First-principles data

triclinic Ba2Sr2SnS5 [P1, No. 1], P1 atomic arrangement with 50% mixed pairs; r²SCAN (remark: doubtful: it includes the strain energy of another functional's geometry); energy of formation -2.0 eV per atom
Mn2NiO2F5 [P-1]; PBE+U; energy of formation -2.2 eV per atom
cubic Ba2ScAuS6 [Fm-3m, No. 225]; r²SCAN; energy of formation -1.3 eV per atom
Na4ZnSb2 [R-3m]; HSE; energy of formation -0.4 eV per atom
tetragonal Ba2MgS2Br2 [I4/mmm, No. 139]; r²SCAN; energy of formation -2.3 eV per atom
tetragonal MnPt6In [P4/mmm, No. 123]; PET-OMat-S (machine-learned potential); energy of formation -0.4 eV per atom
CsHg2TlTe4 [I222]; HSE; energy of formation -0.4 eV per atom
tetragonal Ti2NbSb [P4/mmm, No. 123]; RPA@r2SCAN; energy of formation -0.4 eV per atom
CaCuAuSn2 [P-1]; HSE (remark: doubtful: it includes the strain energy of another functional's geometry); energy of formation -0.4 eV per atom
SrLaRu2Pb2 [P4mm]; r2SCAN+SOC; energy of formation -0.3 eV per atom
orthorhombic Y2Ru3RhB4C2 [C222, No. 21]; MACE-MPA-0 (machine-learned potential); energy of formation -0.4 eV per atom
Pb3ZnS2Se2 [R3m]; mBEEF (remark: doubtful: it includes the strain energy of another functional's geometry); energy of formation -0.4 eV per atom
HfNbMo2N4 [P-3m1], P-3m1 order with 0% unlike pairs; GGA-PBEsol; energy of formation -1.0 eV per atom
trigonal SrMg2Te3 [P-3m1, No. 164]; r²SCAN; energy of formation -1.3 eV per atom
orthorhombic Ag2In4BiSbTe4 [C222, No. 21]; GGA-PBEsol; energy of formation -0.1 eV per atom
tetragonal Ti8V [I4/mmm, No. 139]; r2SCAN-L (remark: doubtful: it includes the strain energy of another functional's geometry); energy of formation 0.1 eV per atom